When NaGaS2 in I-42d is calculated with r²SCAN, the elastic stiffness constant C13 is 33.89 GPa, the elastic stiffness constant C33 is 33.27 GPa, the elastic stiffness constant C44 is 23.89 GPa, the Poisson's ratio (Hill) is 0.356, the speed of sound (longitudinal, polycrystalline) is 4.402 km/s and the transverse sound velocity v_t of the polycrystalline aggregate is 2.082 km/s.
When Lu2C in P-3m1 is calculated with r²SCAN, the elastic stiffness constant C13 is 16.32 GPa, the elastic stiffness constant C33 is 160.5 GPa and the Poisson's ratio (Hill) is 0.330.
We ran PBEsol on BiPd2Te in P-6m2, #187 and found that its elastic stiffness constant C13 is 85.90 GPa, its elastic stiffness constant C33 is 165.3 GPa, its elastic stiffness constant C44 is 33.42 GPa, its Poisson's ratio (Hill) is 0.390, its speed of sound (longitudinal, polycrystalline) is 3.714 km/s and its transverse sound velocity v_t of the polycrystalline aggregate is 1.577 km/s.
We ran r²SCAN on HgPb2Sr4 in R-3m, #166 and found that its elastic stiffness constant C13 is 15.28 GPa, its elastic stiffness constant C33 is 52.92 GPa, its elastic stiffness constant C44 is 20.80 GPa, its Poisson's ratio (Hill) is 0.213, its speed of sound (longitudinal, polycrystalline) is 3.003 km/s and its transverse sound velocity v_t of the polycrystalline aggregate is 1.813 km/s.
We ran PBEsol on CCoIr2Mg in P4/mmm, #123 and found that its elastic stiffness constant C13 is 130.0 GPa, its elastic stiffness constant C33 is 334.6 GPa, its elastic stiffness constant C44 is 99.75 GPa, its largest on-site spin moment is 0.279 μB, its Poisson's ratio (Hill) is 0.280 and its speed of sound (longitudinal, polycrystalline) is 5.582 km/s.
We ran PBEsol on HfO4Pt in I4_1md, #109 and found that its elastic stiffness constant C13 is 205.6 GPa, its elastic stiffness constant C33 is 394.8 GPa, its elastic stiffness constant C44 is 87.03 GPa, its Poisson's ratio (Hill) is 0.347, its speed of sound (longitudinal, polycrystalline) is 5.796 km/s and its transverse sound velocity v_t of the polycrystalline aggregate is 2.807 km/s.
When Ni7Ti in P-6m2, #187 (at the lattice parameters of VNi7) is calculated with r²SCAN (remark: doubtful), the elastic stiffness constant C13 is 171.6 GPa, the elastic stiffness constant C33 is 402.0 GPa, the elastic stiffness constant C44 is 69.91 GPa, the Poisson's ratio (Hill) is 0.350, the speed of sound (longitudinal, polycrystalline) is 6.277 km/s and the transverse sound velocity v_t of the polycrystalline aggregate is 3.016 km/s.
We ran LDA on Fe4CoPd2Ni in I4/mmm and found that its elastic stiffness constant C13 is 174.3 GPa, its elastic stiffness constant C33 is 313.3 GPa, its elastic stiffness constant C44 is 136.5 GPa, its largest on-site spin moment is 2.605 μB, its magnetocrystalline anisotropy energy (positive for an easy axis) is 0.016 meV/atom and its magnetocrystalline anisotropy constant K (K > 0 for an easy axis) is 0.222 MJ/m³.
When SnSSe in P63mc is calculated with r2SCAN+rVV10, the elastic stiffness constant C13 is 12.29 GPa, the elastic stiffness constant C33 is 29.14 GPa, the elastic stiffness constant C44 is 10.60 GPa and the Poisson's ratio (Hill) is 0.235.
We ran HSE06 on Al5CoRh4 in P4/mmm, #123 and found that its elastic stiffness constant C13 is 127.3 GPa, its elastic stiffness constant C33 is 323.2 GPa, its elastic stiffness constant C44 is 123.3 GPa, its largest on-site spin moment is 1.375 μB, its Poisson's ratio (Hill) is 0.249 and its speed of sound (longitudinal, polycrystalline) is 6.770 km/s.
When FeLa2P3Rh4 in P-4m2, #115 is calculated with r²SCAN, the elastic stiffness constant C13 is 126.5 GPa, the elastic stiffness constant C33 is 246.6 GPa, the elastic stiffness constant C44 is 81.97 GPa, the largest on-site spin moment is 2.986 μB, the Poisson's ratio (Hill) is 0.315 and the speed of sound (longitudinal, polycrystalline) is 5.514 km/s.
We ran PBEsol on Co3Ir4V in I4/mmm, #139 and found that its elastic stiffness constant C13 is 215.7 GPa, its elastic stiffness constant C33 is 465.2 GPa, its elastic stiffness constant C44 is 226.5 GPa, its largest on-site spin moment is 0.797 μB, its Poisson's ratio (Hill) is 0.237 and its speed of sound (longitudinal, polycrystalline) is 5.614 km/s.
We ran PBEsol on AsFe2Te in P6_3/mmc, #194 and found that its elastic stiffness constant C13 is 75.84 GPa, its elastic stiffness constant C33 is 122.8 GPa, its elastic stiffness constant C44 is 56.81 GPa, its largest on-site spin moment is 1.081 μB, its Poisson's ratio (Hill) is 0.296 and its speed of sound (longitudinal, polycrystalline) is 4.433 km/s.
We ran r2SCAN+D3(BJ) on EuRuAs in P4/nmm and found that its elastic stiffness constant C13 is 45.95 GPa, its elastic stiffness constant C33 is 86.20 GPa, its elastic stiffness constant C44 is 43.68 GPa, its largest on-site spin moment is 7.019 μB, its Poisson's ratio (Hill) is 0.226 and its speed of sound (longitudinal, polycrystalline) is 4.078 km/s.
When AlB2-type TaB2 in P6/mmm is calculated with PBEsol, the elastic stiffness constant C13 is 210.0 GPa, the elastic stiffness constant C33 is 485.0 GPa, the elastic stiffness constant C44 is 227.4 GPa, the Poisson's ratio (Hill) is 0.230, the speed of sound (longitudinal, polycrystalline) is 6.961 km/s and the transverse sound velocity v_t of the polycrystalline aggregate is 4.121 km/s.
When F2OTa in P4/mmm, #123 is calculated with PBEsol, the elastic stiffness constant C13 is 30.05 GPa, the elastic stiffness constant C33 is 587.2 GPa, the elastic stiffness constant C44 is 25.43 GPa, the Poisson's ratio (Hill) is 0.353, the speed of sound (longitudinal, polycrystalline) is 5.976 km/s and the transverse sound velocity v_t of the polycrystalline aggregate is 2.847 km/s.
When ordered Ba0.8Ca0.2O in I4/m, #87 is calculated with r²SCAN, the elastic stiffness constant C13 is 47.70 GPa, the elastic stiffness constant C33 is 132.5 GPa, the elastic stiffness constant C44 is 36.84 GPa, the Poisson's ratio (Hill) is 0.281, the speed of sound (longitudinal, polycrystalline) is 4.818 km/s and the transverse sound velocity v_t of the polycrystalline aggregate is 2.659 km/s.
When Al4P2AsSb in P3m1 is calculated with PBEsol, the elastic stiffness constant C13 is 37.37 GPa, the elastic stiffness constant C33 is 147.7 GPa, the elastic stiffness constant C44 is 29.10 GPa, the Poisson's ratio (Hill) is 0.281, the hardness (Vickers, empirical estimate) is 5.570 GPa and the speed of sound (longitudinal, polycrystalline) is 6.064 km/s.
We ran r²SCAN on PbTaNO2 in P4/mmm (on the lattice of BaTaNO2) and found that its elastic stiffness constant C13 is 108.1 GPa, its elastic stiffness constant C33 is 404.5 GPa, its elastic stiffness constant C44 is 101.6 GPa, its Poisson's ratio (Hill) is 0.256, its speed of sound (longitudinal, polycrystalline) is 5.612 km/s and its transverse sound velocity v_t of the polycrystalline aggregate is 3.212 km/s.
We ran PBEsol on AgCuRb2Te2 in P-6m2, #187 and found that its elastic stiffness constant C13 is 11.21 GPa, its elastic stiffness constant C33 is 32.22 GPa, its elastic stiffness constant C44 is 12.62 GPa, its Poisson's ratio (Hill) is 0.259, its speed of sound (longitudinal, polycrystalline) is 3.159 km/s and its transverse sound velocity v_t of the polycrystalline aggregate is 1.802 km/s.
When Be2CdMgS4 in P3m1, #156 is calculated with PBEsol, the elastic stiffness constant C13 is 47.12 GPa, the elastic stiffness constant C33 is 171.0 GPa, the elastic stiffness constant C44 is 9.57 GPa, the Poisson's ratio (Hill) is 0.368, the speed of sound (longitudinal, polycrystalline) is 5.573 km/s and the transverse sound velocity v_t of the polycrystalline aggregate is 2.543 km/s.
We ran PBEsol on CGa2S in P-4m2, #115 and found that its elastic stiffness constant C13 is 76.92 GPa, its elastic stiffness constant C33 is 185.4 GPa, its elastic stiffness constant C44 is 75.90 GPa, its Poisson's ratio (Hill) is 0.255, its speed of sound (longitudinal, polycrystalline) is 6.438 km/s and its transverse sound velocity v_t of the polycrystalline aggregate is 3.691 km/s.
We ran PBEsol on In4Ir2Mn in R-3m, #166 (remark: not the ground state) and found that its elastic stiffness constant C13 is 83.32 GPa, its elastic stiffness constant C33 is 224.8 GPa, its elastic stiffness constant C44 is 42.82 GPa, its largest on-site spin moment is 3.518 μB, its Poisson's ratio (Hill) is 0.374 and its speed of sound (longitudinal, polycrystalline) is 4.011 km/s.
We ran PBEsol on InScTe2 in P-3m1, #164 and found that its elastic stiffness constant C13 is 25.72 GPa, its elastic stiffness constant C33 is 68.34 GPa, its elastic stiffness constant C44 is 23.78 GPa, its Poisson's ratio (Hill) is 0.272, its speed of sound (longitudinal, polycrystalline) is 3.290 km/s and its transverse sound velocity v_t of the polycrystalline aggregate is 1.842 km/s.
We ran PBEsol on Fe2GeLa in P6_3/mmc, #194 and found that its elastic stiffness constant C13 is 45.63 GPa, its elastic stiffness constant C33 is 139.9 GPa, its elastic stiffness constant C44 is 23.80 GPa, its largest on-site spin moment is 1.409 μB, its Poisson's ratio (Hill) is 0.316 and its speed of sound (longitudinal, polycrystalline) is 4.721 km/s.
We ran PBEsol on Ge6Ni6Ti in P6/mmm, #191 and found that its elastic stiffness constant C13 is 114.1 GPa, its elastic stiffness constant C33 is 373.1 GPa, its elastic stiffness constant C44 is 75.20 GPa, its largest on-site spin moment is 0.362 μB, its Poisson's ratio (Hill) is 0.304 and its speed of sound (longitudinal, polycrystalline) is 5.737 km/s.
We ran PBEsol on ordered In0.8Ga0.2P in I-4, #82 and found that its elastic stiffness constant C13 is 54.37 GPa, its elastic stiffness constant C33 is 101.5 GPa, its elastic stiffness constant C44 is 46.93 GPa, its Poisson's ratio (Hill) is 0.283, its hardness (Vickers, empirical estimate) is 5.361 GPa and its speed of sound (longitudinal, polycrystalline) is 5.002 km/s.
When Ni7Au2 in P-62m is calculated with PBEsol, the elastic stiffness constant C13 is 127.2 GPa, the elastic stiffness constant C33 is 327.6 GPa, the elastic stiffness constant C44 is 19.81 GPa, the largest on-site spin moment is 0.798 μB, the Poisson's ratio (Hill) is 0.436 and the speed of sound (longitudinal, polycrystalline) is 4.354 km/s.
When Co2Si2V in I4/mmm, #139 (at the lattice parameters of Co2ZrSi2) is calculated with PBEsol, the elastic stiffness constant C13 is 102.9 GPa, the elastic stiffness constant C33 is 278.8 GPa, the elastic stiffness constant C44 is 39.58 GPa, the largest on-site spin moment is 0.847 μB, the Poisson's ratio (Hill) is 0.284 and the speed of sound (longitudinal, polycrystalline) is 5.635 km/s.
When ordered GaTe0.5Se0.5 in P6_3mc, #186 is calculated with rev-vdW-DF2, the elastic stiffness constant C13 is 10.14 GPa, the elastic stiffness constant C33 is 33.63 GPa, the elastic stiffness constant C44 is 8.33 GPa and the Poisson's ratio (Hill) is 0.250.
When Fe2CoPt2Ni in P4mm is calculated with r²SCAN, the elastic stiffness constant C13 is 165.4 GPa, the elastic stiffness constant C33 is 287.3 GPa, the elastic stiffness constant C44 is 110.3 GPa, the largest on-site spin moment is 3.243 μB, the Poisson's ratio (Hill) is 0.313 and the speed of sound (longitudinal, polycrystalline) is 4.972 km/s.
When Fe7Pt in I4/mmm, #139 is calculated with r²SCAN, the elastic stiffness constant C13 is 160.7 GPa, the elastic stiffness constant C33 is 269.2 GPa, the elastic stiffness constant C44 is 106.7 GPa, the largest on-site spin moment is 2.961 μB, the Poisson's ratio (Hill) is 0.320 and the speed of sound (longitudinal, polycrystalline) is 5.523 km/s.